First-principles data

According to rev-vdW-DF2 on r2SCAN+rVV10 geometries, one Li adatom on free-standing monolayer 1T-PtSe2 with one Pt vacancy (remark: not checked against measurements; a trap on the path costs more to leave) has a barrier to pass through the sheet from where it lands (from above) of 0.52 eV and a barrier to pass through the sheet from where it lands (from below) of 0.92 eV.

At the r2SCAN+rVV10 level, a free-standing (100) film of 8 cation layers cut from tetragonal (P42/nmc) HfO2 (indexed on a 3.6 × 3.6 × 5.2 Å cell, with 1 H2O taken up on each face per 37 Å² cell) (remark: not checked against measurements; it may have no barrier to the lower form; sensitive to the arrangement of H; only metastable) shows a mean cation Bader charge in cation layer 7 (counted from the face with the higher vacuum level) of 2.67 e and a mean cation Bader charge in cation layer 8 (counted from the face with the higher vacuum level) of 2.62 e.

According to PBEsol ΔSCF on HSE06 geometries, an O atom (bonded to 2 Al at 1.87 to 1.93 Å, 1 Zr at 2.20 Å and 1 Hf at 2.22 Å; 0.4 Å into the orthorhombic Hf0.5Zr0.5O2 from the interface) in a stack of orthorhombic Hf0.5Zr0.5O2(100) on amorphous Al2O3 (remark: atoms' shifts narrowly missed their lab check; one small model of the interface; the alloy is an ordered stand-in) has a core-level O 1s binding-energy shift (relative to the mean line inside the orthorhombic Hf0.5Zr0.5O2) of 0.49 eV, an initial-state part of the O 1s shift (relative to the mean line inside the orthorhombic Hf0.5Zr0.5O2) of -0.02 eV and a final-state (screening) part of the O 1s shift (relative to the mean line inside the orthorhombic Hf0.5Zr0.5O2) of 0.51 eV.

At the PBEsol ΔSCF on r2SCAN geometries level, interstitial H next to interstitial O in α-Al2O3 (R-3c) (charge -1, atom: Al with 7 O at 1.87 to 2.26 Å, 1.9 Å from the defect) (remark: such values missed their lab check, which had only other elements) shows a core-level Al 2p binding-energy shift (relative to the perfect crystal) of -0.34 eV.